{"compound": "w-BN", "method": "DFT-r2SCAN", "cell length a [Å]": 2.544, "c [Å]": 4.208, "observed": "a = 2.55 Å (wurtzite, 300 K)"}
{"compound": "In5AlP4Sb2", "space_group": "P1", "system": "ruthenium at the indium position (RuIn) (site 1 of 5), 1 in every 20 substituted", "method": "DFT-r2SCAN", "cell length a [Å]": 4.251, "b lattice parameter [Å]": 7.365, "c [Å]": 11.33, "mean distance between the dopant and its 4 nearest neighbours [Å]": 2.394, "ΔV/V (per-atom volumes) [%]": -1.399}
{"compound": "D022 TaAl3", "space_group": "I4/mmm", "system": "gold at the aluminum position (AuAl) (site 1 of 2), 1 in every 27 substituted", "method": "DFT-r2SCAN", "cell length a [Å]": 3.847, "c [Å]": 8.525, "mean distance between the dopant and its 12 nearest neighbours [Å]": 2.834, "ΔV/V (per-atom volumes) [%]": 0.828}
{"compound": "PdPtGe", "space_group": "I-4m2", "system": "cobalt at the platinum position (CoPt), 12.5% Co doping", "method": "DFT-r2SCAN", "cell length a [Å]": 4.124, "c [Å]": 5.724, "mean distance between the dopant and its 10 nearest neighbours [Å]": 2.703, "ΔV/V (per-atom volumes) [%]": -1.631}
{"compound": "Ta2Mo2S5Se3", "space_group": "P3m1", "system": "niobium at the tantalum position (NbTa) (next to 3 S and 3 Se), 1 in every 6 substituted", "method": "r2SCAN+D3(BJ)", "cell length a [Å]": 3.295, "c [Å]": 25.04, "mean distance between the dopant and its 6 nearest neighbours [Å]": 2.516, "ΔV/V (per-atom volumes) [%]": -0.017}
{"compound": "K3Na3Bi2", "space_group": "P3m1", "system": "Rb substituting for K (next to 4 Bi, 1 K and 6 Na), 1 in 12", "method": "DFT-HSE06", "cell length a [Å]": 5.673, "c [Å]": 10.90, "mean distance between the dopant and its 11 nearest neighbours [Å]": 3.737, "ΔV/V (per-atom volumes) [%]": 0.841}
{"compound": "stannite Cu2CdSnS4", "space_group": "I-42m", "system": "tellurium at the copper position (TeCu), 1 in every 8 substituted", "method": "DFT-r2SCAN", "cell length a [Å]": 5.590, "c [Å]": 11.17, "mean distance between the dopant and its 4 nearest neighbours [Å]": 2.805, "ΔV/V (per-atom volumes) [%]": 2.912}
{"compound": "CaNb2Ru3", "space_group": "P4/mmm", "system": "zirconium at the niobium position (ZrNb), 1 in every 8 substituted", "method": "DFT-r2SCAN", "cell length a [Å]": 3.197, "c [Å]": 10.19, "mean distance between the dopant and its 8 nearest neighbours [Å]": 2.748, "ΔV/V (per-atom volumes) [%]": 0.729}
{"compound": "In2BiSbTe4", "space_group": "P2/m", "system": "iodine at the tellurium position (ITe) (next to 2 Bi, 3 In and 1 Sb), 1 in every 16 substituted", "method": "DFT-r2SCAN", "remark": "doubtful: the cells may differ in a second way, such as a distortion that only some of them made, so their differences needn't come from the stated change", "cell length a [Å]": 7.911, "b lattice parameter [Å]": 4.592, "c [Å]": 7.825, "mean distance between the dopant and its 6 nearest neighbours [Å]": 3.369, "ΔV/V (per-atom volumes) [%]": 1.360}
{"compound": "Cd2SeTe", "space_group": "I-42d", "method": "DFT-r2SCAN", "cell length a [Å]": 6.349, "c [Å]": 12.68}
{"compound": "L1₂-ordered Pt3Ag", "system": "scandium at the silver position (ScAg), 1 in every 8 substituted", "method": "DFT-r2SCAN", "cell length a [Å]": 3.971, "mean distance between the dopant and its 12 nearest neighbours [Å]": 2.793, "ΔV/V (per-atom volumes) [%]": 0.242}
{"compound": "Fe2CoPt", "space_group": "P-6m2", "system": "Al substituting for Pt, 11.1% Al", "method": "DFT-PBEsol", "cell length a [Å]": 2.624, "c [Å]": 8.216, "mean distance between the dopant and its 12 nearest neighbours [Å]": 2.632, "ΔV/V (per-atom volumes) [%]": -0.769}
{"compound": "MgIrNiGa", "space_group": "F-43m", "system": "calcium at the magnesium position (CaMg), 25% Ca doping", "method": "DFT-r2SCAN", "cell length a [Å]": 6.068, "mean distance between the dopant and its 8 nearest neighbours [Å]": 2.716, "ΔV/V (per-atom volumes) [%]": 4.066}
{"compound": "Ba4PI5", "space_group": "P-1", "method": "DFT-r2SCAN", "cell length a [Å]": 4.926, "b lattice parameter [Å]": 9.597, "c [Å]": 11.01}
{"compound": "NaZr2VF11", "space_group": "C2/m", "method": "DFT-r2SCAN", "cell length a [Å]": 9.180, "b lattice parameter [Å]": 6.753, "c [Å]": 7.802}
{"compound": "TaPtNiCu", "space_group": "I-4m2", "method": "DFT-r2SCAN", "cell length a [Å]": 3.799, "c [Å]": 7.573, "D_calc [g/cc]": 15.14, "mean nearest-neighbour (NN) spacing [Å]": 2.682, "min. internuclear distance [Å]": 2.682}
{"compound": "fischesserite (Ag3AuSe2)", "system": "bismuth at the selenium position (BiSe), 6.25% Bi doping", "method": "DFT-r2SCAN", "cell length a [Å]": 10.06, "mean distance between the dopant and its 7 nearest neighbours [Å]": 2.900, "ΔV/V (per-atom volumes) [%]": 0.963}
{"compound": "Pt8Cu", "space_group": "I4/mmm", "method": "DFT-PBEsol", "cell length a [Å]": 8.240, "c [Å]": 3.888}
{"compound": "HfSn3O8", "space_group": "Cm", "method": "DFT-r2SCAN", "cell length a [Å]": 15.16, "b lattice parameter [Å]": 3.197, "c [Å]": 10.65}
{"compound": "Hg2Zn3Te5", "space_group": "Cm", "system": "Li substituting for Hg (site 1 of 2), 1 in 6", "method": "DFT-r2SCAN", "cell length a [Å]": 7.617, "b lattice parameter [Å]": 4.399, "c [Å]": 18.48, "mean distance between the dopant and its 4 nearest neighbours [Å]": 2.670, "ΔV/V (per-atom volumes) [%]": -1.792}
{"compound": "SnS2", "space_group": "I41/amd", "system": "ruthenium at the tin position (RuSn), 1 in every 8 substituted", "method": "DFT-r2SCAN", "cell length a [Å]": 7.354, "c [Å]": 10.36, "mean distance between the dopant and its 6 nearest neighbours [Å]": 2.402, "ΔV/V (per-atom volumes) [%]": -1.456}
{"compound": "Ge4S2SeTe", "space_group": "Cc", "system": "antimony at the tellurium position (SbTe), 1 in every 4 substituted", "method": "r2SCAN+rVV10", "cell length a [Å]": 7.618, "b lattice parameter [Å]": 22.27, "c [Å]": 5.881, "mean distance between the dopant and its 3 nearest neighbours [Å]": 2.744, "ΔV/V (per-atom volumes) [%]": -1.114}
{"compound": "Mg2Ir5ZnB2", "space_group": "P4/mbm", "system": "palladium at the iridium position (PdIr) (14-fold site), 1 in every 20 substituted", "method": "DFT-r2SCAN", "cell length a [Å]": 9.399, "c [Å]": 2.919, "mean distance between the dopant and its 2 nearest neighbours [Å]": 2.247, "ΔV/V (per-atom volumes) [%]": 0.196}
{"compound": "Pt3NiCuAl3", "space_group": "R3", "system": "lithium at the nickel position (LiNi), 1 in every 4 substituted", "method": "DFT-r2SCAN", "cell length a [Å]": 6.781, "c [Å]": 8.406, "mean distance between the dopant and its 13 nearest neighbours [Å]": 2.776, "ΔV/V (per-atom volumes) [%]": 0.864}